Computed values

Formula; Symmetry; System; Functional; Remark; Result
antiferrodistortive strontium titanium trioxide; -; Ti vacancy, spin magnetic moments of 1 and 0 μB in charge states -1 and -2, respectively, metastable in charge state -1; HISS; "one charge is never the lowest (negative U); depends on the cell's size; may include a distortion of the host itself; from an extrapolated curve; such barriers missed their lab check, and real ones can be far lower"; "Marcus barrier for electron capture in charge state -1 0.27 eV; classical hole capture barrier at charge -2 from the configuration coordinate diagram 0.08 eV; Marcus barrier for hole capture in charge state -2 0.09 eV"
gallium mononitride; -; vacancy–B complex (V_N–B_Ga), spin magnetic moments of 1 and 0 μB in charge states +2 and +1, respectively, metastable in charge state +1; DD-r²SCAN; "one charge is never the lowest (negative U); such barriers missed their lab check, and real ones can be far lower"; "Marcus barrier for electron capture in charge state +2 0.74 eV; classical hole capture barrier at charge +1 from the configuration coordinate diagram 0.00 eV; Marcus barrier for hole capture in charge state +1 0.00 eV"
zincblende SiGe; -; substitutional Ir on the Si site, atomically ordered alloy, net magnetization 0 μB/cell (q = +1), 1 μB/cell (q = 0); HISS; such barriers missed their lab check, and real ones can be far lower; "Marcus barrier for electron capture in charge state +1 0.65 eV; Marcus barrier for hole capture in charge state 0 0.42 eV"
aluminium nitride; -; substitutional P on the Al site, M_tot = 0 μ_B at q = 0, M_tot = 1 μ_B at q = -1; DD-r²SCAN; "one charge is never the lowest (negative U); the carrier changes its orbital on the way; such barriers missed their lab check, and real ones can be far lower"; Marcus barrier for electron capture in charge state 0 0.05 eV
low quartz (silicon(IV) oxide); -; O–P complex (O_i–P_Si), spin magnetic moments of 1 and 0 μB in charge states 0 and -1, respectively, metastable in charge state 0; r²SCAN; "one vibration describes it poorly; from an extrapolated curve; such barriers missed their lab check, and real ones can be far lower"; "Marcus barrier for electron capture in charge state 0 0.81 eV; classical hole capture barrier at charge -1 from the configuration coordinate diagram 0.06 eV; Marcus barrier for hole capture in charge state -1 0.00 eV"
cubic BAs; F-43m; Sb on B's site, net spin 1 μB at charge +1 and 0 μB at charge 0; HISS; such barriers missed their lab check, and real ones can be far lower; Marcus barrier for hole capture in charge state 0 2.00 eV
hafnium zirconate; Pc; H–Y complex (H_i–Y_Zr), spin magnetic moments of 1 and 0 μB in charge states -1 and -2, respectively, metastable in charge state -1; r²SCAN; "one charge is never the lowest (negative U); such barriers missed their lab check, and real ones can be far lower"; Marcus barrier for electron capture in charge state -1 0.09 eV
germanium; -; P–C complex (P_Ge–C_Ge), M_tot = 1 μ_B at q = 0, M_tot = 0 μ_B at q = -1; HSE; "the pair isn't bound at some charges; such barriers missed their lab check, and real ones can be far lower"; "Marcus barrier for electron capture in charge state 0 0.01 eV; Marcus barrier for hole capture in charge state -1 0.38 eV"
4H-SiC; P63mc; vacancy of Si next to interstitial F, on the hexagonal site of Si, net spin 0 μB at charge +1 and 1 μB at charge 0; HSE; "the same atoms are lower as another defect; the spin is unsure; the carrier changes its orbital on the way; such barriers missed their lab check, and real ones can be far lower"; Marcus barrier for hole capture in charge state 0 0.00 eV
corundum (aluminum(III) oxide); -; substitutional Li on the Al site, M_tot = 2 μ_B at q = +2, M_tot = 1 μ_B at q = +1; HISS; "from an extrapolated curve; such barriers missed their lab check, and real ones can be far lower"; Marcus barrier for hole capture in charge state +1 0.12 eV
monoclinic zirconium(IV) oxide; -; C at an interstitial site, spin magnetic moments of 1 and 0 μB in charge states -3 and -4, respectively, metastable in charge state -3; DD-r²SCAN; "one charge is never the lowest (negative U); the same atoms are lower as another defect; the host also self-traps holes; such barriers missed their lab check, and real ones can be far lower"; Marcus barrier for hole capture in charge state -4 1.24 eV
β-gallium sesquioxide; C2/m; substitutional Na on the Ga site, Ga site with 6 O ligands, mean bond length 2.00 Å, net spin moment 0 μB when the charge is 0 and 1 μB when it is -1; HSE; "a lower electronic state was found; one vibration describes it poorly; the host also self-traps holes; from an extrapolated curve; such barriers missed their lab check, and real ones can be far lower"; Marcus barrier for hole capture in charge state -1 0.29 eV
cubic yttrium sesquioxide; Ia-3; interstitial O, spin magnetic moments of 0 and 1 μB in charge states 0 and -1, respectively, metastable in charge state 0; HSE; "a lower electronic state was found; one charge is never the lowest (negative U); one vibration describes it poorly; the host also self-traps holes; from an extrapolated curve; such barriers missed their lab check, and real ones can be far lower"; Marcus barrier for hole capture in charge state -1 0.12 eV
elemental silicon; -; S–Ga complex (S_Si–Ga_Si), M_tot = 0 μ_B at q = +1, M_tot = 1 μ_B at q = 0; HISS; such barriers missed their lab check, and real ones can be far lower; Marcus barrier for electron capture in charge state +1 0.09 eV
beta-trisilicon tetranitride; -; Si–Mg complex (Si_N–Mg_Si), N site with 3 Si ligands, mean bond length 1.74 Å, net spin moment 0 μB when the charge is +3 and 1 μB when it is +2; r²SCAN; "it has rearranged away from the named sites; one vibration describes it poorly; such barriers missed their lab check, and real ones can be far lower"; "Marcus barrier for electron capture in charge state +3 1.22 eV; classical hole capture barrier at charge +2 from the configuration coordinate diagram 0.39 eV; Marcus barrier for hole capture in charge state +2 0.17 eV"
zinc-blende CdTe; F-43m; Sb on Cd's site, net spin 0 μB at charge +1 and 1 μB at charge 0; r²SCAN; "other motions may carry the capture; one vibration describes it poorly; from an extrapolated curve; such barriers missed their lab check, and real ones can be far lower"; Marcus barrier for hole capture in charge state 0 0.06 eV